first transition state in the aqueous cleavage of the Si-O bond of Si(C3H7)(OH)2-OSiH3 (a cluster model of a low-k film or a silane's monolayer) by HF, 3 further explicit waters, etchant at 1 mol/L, associative path; at this point: Si-F forms and H transfer by B3LYP-D4/C-PCM => internuclear distance of the scissile Si–O bond to the leaving group 1.704 angstrom, imaginary frequency magnitude 154 cm-1, forming Si–F bond distance 2.140 angstrom, angle between the forming bond and the leaving-group bond 173 degrees
the fourth transition state in the aqueous cleavage of the Si-O bond of Si(OSiH3)F2-OSiH3 (a cluster model of SiO2) by water, 3 further explicit waters, in pure water, associative path; at this point: Si-O breaks by B3LYP-D4/C-PCM => internuclear distance of the scissile Si–O bond to the leaving group 2.248 angstrom, imaginary frequency magnitude 148 cm-1
the first transition state in the aqueous cleavage of the Si-O bond of Si(OH)3-OH by HO2⁻ (keeping its O-O bond), 3 further explicit waters, etchant at 1 mol/L, associative path; at this point: Si-O forms by B3LYP-D4/C-PCM => internuclear distance of the scissile Si–O bond to the leaving group 1.650 angstrom, imaginary frequency magnitude 137 cm-1, forming Si–O bond distance 2.346 angstrom, angle between the forming bond and the leaving-group bond 85 degrees
second transition state in the aqueous cleavage of the Si-O bond of Si(OSiH3)2(CH3)-OSiH3 (a cluster model of a low-k organosilicate) by H2PO4⁻, 3 further explicit waters, etchant at 1 mol/L, associative path; at this point: Si-O breaks and H transfer by B3LYP-D4/C-PCM => internuclear distance of the scissile Si–O bond to the leaving group 2.159 angstrom, imaginary frequency magnitude 210 cm-1